| Formula | Case | Functional | Remark | Result |
|---|---|---|---|---|
| gas-phase reaction Ru(CH3)Cp(CO)2 → RuCp(CO)2 + CH3 | - | ωB97M-V//PBE0-D3(BJ) | not checked against measurements | ΔH_r(T = 298 K) 231.4 kJ/mol |
| hcp Ru(0001) / 3.5 O atoms per nm² / fcc Rh(111) junction | listed from the bottom up, strained by up to 0.3%, close-packed rows parallel | LAK + Landauer transport | the same calculation in r2SCAN missed its lab check on sharp joins of pure metals; an idealized interface; a lower structure may exist | AR 0.437 fΩ m²; average reflection probability R for electrons incident from the lower Ru side 39.2 %; mean reflection coefficient for electrons arriving from the top Rh layer 52.5 %; Landauer conductance per unit area 1.050 ×10¹⁵ S/m² |